Calculated properties

At the r²SCAN+rVV10 level, Au_5 cluster on monolayer MoS₂ (most stable cluster geometry obtained, surface reaction not included) (remark: this method missed its lab check) shows an Eb = [n E_adatom/slab − E_cluster/slab − (n − 1) E_slab]/n of 1.32 eV, a single-atom removal energy, referenced to an isolated adatom on the surface of 1.47 eV, an E_form per atom (vs. bulk metal) of 1.46 eV, a mean adsorption energy per atom relative to free atoms (positive = exothermic) of 2.36 eV and a binding energy relative to separate adsorbed clusters of 3 and 2 atoms (positive if bound) of 1.51 eV. According to detailed balance with unit sticking on rev-vdW-DF2, ZnF2 adsorbed on Mo(110) (remark: this method missed its lab check on binding energies; an adsorbate has partly split; some starts fell apart, so it may be short-lived) has a log10 of the thermal desorption rate constant k_des in s⁻¹ at 200 °C of -13.0, a log10 of the thermal desorption rate constant k_des in s⁻¹ at 300 °C of -8.1 and a log10 of the thermal desorption rate constant k_des in s⁻¹ at 400 °C of -4.7. According to HSE06 ΔSCF on r²SCAN geometries, an O atom (neighbours Ga at 1.88 Å (which has 4 O), Zn at 2.02 Å (3 O), Zn at 2.06 Å (5 O), In at 2.34 Å (3 O); 2.62 Å from the defect) at an O vacancy (charge 0; the missing O was bonded to 1 In, 1 Ga and 1 Zn; nearest metals In at 1.6 Å, Ga at 1.6 Å, Zn at 2.7 Å, Zn at 3.1 Å and Ga at 3.4 Å) in amorphous InGaZnO4 (remark: not checked against measurements; a learned potential made the glass) has an O 1s core-level binding energy shift relative to the O average in the defect-free film of 0.30 eV. According to HSE06 on r²SCAN geometries, an O atom (bonded to 3 In and 1 Ga at 1.95 to 2.18 Å) in amorphous multicomponent oxide with In, Ga and Zn cations in a mole ratio of 3:1:1 (defect-free, melt-quenched sample 3) (remark: such values missed their lab check; a learned potential made the glass) has a nuclear quadrupole coupling constant C_Q of ¹⁷O of 2.36 MHz.